## SrCu (R-3m, #166)
HSE results
remark: doubtful: it includes the strain energy of another functional's geometry
formation energy per atom: -0.08 eV atom⁻¹

## BiSbSTe2 (Cm, #8)
optB88-vdW results
remark: doubtful: it includes the strain energy of another functional's geometry
formation energy per atom: -0.24 eV atom⁻¹

## La4PtNiPd2 (Pmm2, #25)
optB88-vdW results
remark: doubtful: it includes the strain energy of another functional's geometry
formation energy per atom: -0.85 eV atom⁻¹

## Ag2HgGeS2Te2 (C2)
HSE results
formation energy per atom: -0.23 eV atom⁻¹

## CaRuCoSi2 (I-4m2, #119)
GGA-PBEsol results
formation energy per atom: -0.70 eV atom⁻¹

## SrPd2Au4 (I4/mmm, #139)
PET-OMat-S (machine-learned potential) results
formation energy per atom: -0.44 eV atom⁻¹

## MgGeF4 (P1)
HSE results
remark: doubtful: it includes the strain energy of another functional's geometry
formation energy per atom: -2.86 eV atom⁻¹

## Zr3NbPd2 (P4/mmm, #123)
HSE results
remark: doubtful: it includes the strain energy of another functional's geometry
formation energy per atom: -0.45 eV atom⁻¹

## CaTl3 (Pm-3m, #221)
mBEEF results
remark: doubtful: it includes the strain energy of another functional's geometry
formation energy per atom: -0.32 eV atom⁻¹

## CdZnSi2As4 (I-4, #82)
HSE results
formation energy per atom: -0.24 eV atom⁻¹

## Y2OBr2 (C2/m, #12)
rev-vdW-DF2 results
formation energy per atom: -2.49 eV atom⁻¹

## Pt2Ni (I41/amd)
SevenNet-l3i5 (machine-learned potential) results
formation energy per atom: -0.06 eV atom⁻¹

## BaPdSi3 (I4mm, #107)
LDA results
remark: doubtful: it includes the strain energy of another functional's geometry
formation energy per atom: -0.59 eV atom⁻¹

## TaTiWMo5 (P42/mmc, #131)
HSE results
remark: doubtful: it includes the strain energy of another functional's geometry
formation energy per atom: -0.11 eV atom⁻¹

## Ba2Ag2Al2Ga3Sn (C2, #5)
SevenNet-l3i5 (machine-learned potential) results
formation energy per atom: -0.39 eV atom⁻¹

## ordered Ge0.5Sn0.5O2 (P21/c, #14)
GGA-PBEsol results
formation energy per atom: -1.73 eV atom⁻¹